DFT results

## LiLuF4 (space group I41/a)
PBE0 results
isotropic shear modulus: 37.2 GPa
isotropic Young's modulus: 98.1 GPa
isotropic Poisson's ratio: 0.316
elastic constant C11: 135 GPa
elastic constant C12: 55.7 GPa
elastic constant C13: 63.7 GPa